Relaxed structures from a DFT study of these cases:
- interstitial Cl in Al3Nb (I4/mmm)
- Cl on Al's site in Al3Nb (I4/mmm)
- off-center Cl on Nb's site in Al3Nb (I4/mmm)

They can include metastable forms and reference structures, such as a clean host or a free molecule. Learned potentials proposed many of the starting structures, and made any amorphous part.

A periodic cell (Al192ClNb64), relaxed in r2SCAN:
257
Lattice="0 0 -17.1583 0 -15.3384 8.5792 -15.3384 0 8.5792" pbc="T T T"
Nb 0 -0.021 -17.134
Al 0 -1.919 -15.002
Al -1.926 -0.008 -14.987
Al 0 -3.831 -12.865
Nb -1.921 -1.92 -12.864
Al -3.842 -0.005 -12.859
Al 0 -0.004 -12.852
Al 0 -9.387 -10.77
Al -1.952 -7.626 -10.718
Al 0 -5.752 -10.729
Al -3.85 -5.737 -10.725
Al -5.758 -3.833 -10.724
Al -1.92 -3.836 -10.725
Al -7.669 -1.921 -10.725
Al -3.842 -1.92 -10.725
Al 0 -1.922 -10.724
Al -9.576 -0.01 -10.728
Al -5.759 -0.001 -10.724
Al -1.922 -0.006 -10.723
Al -5.752 -9.582 -8.564
Al -1.922 -9.577 -8.572
Nb -7.668 -7.666 -8.578
Nb -3.841 -7.657 -8.574
Nb 0 -7.652 -8.573
Al -9.584 -5.752 -8.577
Al -5.757 -5.748 -8.574
Al -1.922 -5.744 -8.572
Nb -11.497 -3.837 -8.577
Nb -7.67 -3.837 -8.579
Nb -3.842 -3.836 -8.581
Nb 0 -3.838 -8.584
Al -13.41 -1.926 -8.56
Al -9.579 -1.924 -8.57
Al -5.759 -1.921 -8.583
Al -1.925 -1.926 -8.597
Nb -11.486 -0.013 -8.568
Nb -7.672 -0.001 -8.58
Nb -3.845 -0.007 -8.587
Nb 0 -0.011 -8.591
Al -1.927 -13.445 -8.516
Nb 0 -11.465 -8.293
Al 0 -1.962 -6.482
Al -1.954 -0.016 -6.473
Al -3.84 -13.426 -6.413
Al 0 -13.419 -6.363
Al -5.748 -11.501 -6.43
Al -1.931 -11.493 -6.373
Al -7.666 -9.582 -6.433
Al -3.838 -9.578 -6.421
Al 0 -9.543 -6.376
Al -9.579 -7.663 -6.437
Al -5.754 -7.666 -6.429
Al -1.926 -7.658 -6.417
Al -7.669 -5.751 -6.434
Al -3.84 -5.751 -6.431
Al 0 -5.751 -6.429
Al -11.498 -5.744 -6.437
Al -13.417 -3.833 -6.431
Al -9.582 -3.836 -6.433
Al -5.76 -3.838 -6.436
Al -1.928 -3.84 -6.434
Al -11.497 -1.923 -6.426
Al -7.671 -1.921 -6.435
Al -3.848 -1.933 -6.444
Al -13.413 -0.008 -6.407
Al -9.582 -0.002 -6.429
Al -5.767 -0.005 -6.444
Al 0 -0.056 -4.592
Nb -5.754 -13.42 -4.288
Nb -1.928 -13.43 -4.26
Al -7.668 -11.502 -4.289
Al -3.839 -11.5 -4.28
Al 0 -11.5 -4.28
Nb -13.414 -9.574 -4.28
Nb -9.579 -9.576 -4.296
Nb -5.754 -9.583 -4.286
Nb -1.929 -9.572 -4.26
Al -11.495 -7.654 -4.311
Al -7.666 -7.665 -4.294
Al -3.84 -7.662 -4.279
Al 0 -7.661 -4.276
Nb -5.756 -5.751 -4.288
Nb -13.415 -5.741 -4.293
Nb -9.581 -5.747 -4.291
Nb -1.919 -5.748 -4.284
Al -11.498 -3.831 -4.29
Al -7.671 -3.837 -4.293
Al -3.842 -3.841 -4.299
Al 0 -3.834 -4.286
Nb -13.418 -1.92 -4.284
Nb -9.583 -1.92 -4.288
Nb -5.764 -1.927 -4.293
Nb -1.931 -1.931 -4.302
Al -11.496 -0.005 -4.28
Al -7.672 -0.003 -4.291
Al -3.859 -0.019 -4.336
Al -9.606 -11.501 -2.161
Al -13.124 -11.418 -2.249
Al 0 -1.873 -2.169
Al -11.485 -13.453 -2.147
Al -7.676 -13.418 -2.146
Al -3.842 -13.423 -2.144
Al 0 -13.424 -2.142
Al -5.758 -11.502 -2.145
Al -1.921 -11.501 -2.14
Al -7.675 -9.586 -2.144
Al -3.839 -9.581 -2.142
Al 0 -9.58 -2.14
Al -11.435 -9.497 -2.14
Al -5.756 -7.666 -2.143
Al -1.921 -7.662 -2.141
Al -13.386 -7.626 -2.139
Al -9.559 -7.641 -2.145
Al -11.489 -5.737 -2.145
Al -7.665 -5.747 -2.144
Al -3.835 -5.746 -2.143
Al 0 -5.744 -2.142
Al -13.418 -3.836 -2.146
Al -9.58 -3.833 -2.145
Al -5.768 -3.849 -2.145
Al -1.913 -3.824 -2.144
Al -3.881 -1.966 -2.147
Al -11.497 -1.92 -2.145
Al -7.669 -1.921 -2.145
Al -2.075 -0.083 -2.132
Al -13.416 -0.006 -2.144
Al -9.58 -0.001 -2.145
Al -5.762 -0.01 -2.149
Al -9.588 -13.42 0.001
Al -5.76 -13.422 -0.009
Al -1.925 -13.427 -0.028
Nb -11.511 -11.502 -0.003
Nb -7.679 -11.502 -0.003
Nb -3.842 -11.501 -0.004
Nb 0 -11.502 0.001
Al -13.417 -9.577 0.007
Al -9.586 -9.582 0.015
Al -5.759 -9.583 -0.009
Al -1.922 -9.58 -0.016
Nb -11.498 -7.657 0.005
Nb -7.671 -7.666 0.001
Nb -3.837 -7.665 0.004
Nb 0 -7.663 0.004
Al -5.754 -5.752 0.003
Al -13.417 -5.744 0.008
Al -9.582 -5.748 0.005
Al -1.918 -5.744 -0.006
Nb -11.497 -3.836 -0.002
Nb -7.669 -3.837 0.001
Nb -3.841 -3.837 0.002
Nb 0 -3.824 -0.001
Al -13.413 -1.926 -0.017
Al -9.58 -1.921 -0.004
Al -5.76 -1.924 0.009
Al -1.928 -1.926 0.019
Nb -11.493 -0.007 -0.008
Nb -7.666 -0.001 -0.001
Nb -3.853 -0.013 0.011
Al -13.412 -13.445 0.063
Al -7.674 -13.422 2.144
Al -3.848 -13.438 2.128
Al 0 -13.432 2.084
Al -9.59 -11.501 2.149
Al -5.77 -11.504 2.126
Al -1.942 -11.506 2.103
Al -7.672 -9.582 2.146
Al -3.848 -9.572 2.13
Al 0 -9.559 2.113
Al -9.585 -7.666 2.15
Al -5.76 -7.663 2.142
Al -1.924 -7.654 2.137
Al -11.498 -5.751 2.149
Al -7.67 -5.751 2.145
Al -3.84 -5.744 2.143
Al 0 -5.736 2.137
Al -13.411 -3.84 2.145
Al -9.579 -3.838 2.143
Al -5.756 -3.836 2.146
Al -1.921 -3.833 2.148
Al -11.491 -1.933 2.135
Al -7.667 -1.921 2.145
Al -13.384 -0.016 2.106
Al -9.572 -0.005 2.135
Al -11.499 -13.426 2.166
Al -13.408 -11.493 2.206
Al -11.501 -9.578 2.158
Al -13.413 -7.658 2.162
Al -3.842 -1.923 2.154
Al -5.756 -0.002 2.15
Al 0 -11.49 4.05
Nb -1.952 -13.469 4.237
Al -3.863 -11.507 4.169
Al 0 -7.636 4.235
Al -11.48 -0.019 4.243
Nb -13.41 -13.43 4.319
Nb -9.584 -13.42 4.292
Nb -5.761 -13.424 4.282
Al -11.499 -11.5 4.299
Al -7.67 -11.502 4.29
Nb -13.409 -9.572 4.32
Nb -9.584 -9.583 4.293
Nb -5.759 -9.576 4.283
Nb -1.924 -9.574 4.299
Al -11.498 -7.662 4.3
Al -7.672 -7.665 4.285
Al -3.844 -7.654 4.268
Nb -9.583 -5.751 4.291
Nb -13.419 -5.748 4.295
Nb -5.757 -5.747 4.288
Nb -1.923 -5.741 4.287
Al -11.496 -3.841 4.281
Al -7.667 -3.837 4.286
Al -3.84 -3.831 4.29
Nb -13.407 -1.931 4.278
Nb -9.575 -1.927 4.286
Nb -5.755 -1.92 4.291
Al -7.666 -0.003 4.288
Al 0 -14.095 6.218
Al -2.214 -11.418 6.331
Al -3.853 -13.453 6.432
Al -11.496 -13.423 6.435
Al -7.662 -13.418 6.433
Al -13.417 -11.501 6.439
Al -9.581 -11.502 6.434
Al -5.732 -11.501 6.418
Al -11.499 -9.581 6.437
Al -7.663 -9.586 6.435
Al -3.903 -9.497 6.439
Al -13.417 -7.662 6.439
Al -9.583 -7.666 6.436
Al -5.779 -7.641 6.434
Al -11.503 -5.746 6.437
Al -7.673 -5.747 6.435
Al -13.425 -3.824 6.435
Al -9.571 -3.849 6.435
Al -11.457 -1.966 6.432
Al -13.263 -0.083 6.447
Cl 0 -11.974 6.611
Al -13.413 -13.427 8.551
Al -9.578 -13.422 8.57
Al -5.75 -13.42 8.58
Nb -11.497 -11.501 8.575
Nb -7.66 -11.502 8.576
Nb -3.828 -11.502 8.576
Al -13.416 -9.58 8.563
Al -9.579 -9.583 8.57
Nb -11.501 -7.665 8.583
Al -13.42 -5.744 8.573
Al -11.49 -13.438 10.707
Al -7.664 -13.422 10.723
Al -13.397 -11.506 10.682
Al -9.568 -11.504 10.706
Al -11.491 -9.572 10.709
Al -13.414 -7.654 10.716
Al -11.475 -11.507 12.748
Nb -13.387 -13.469 12.816
Nb -9.577 -13.424 12.862
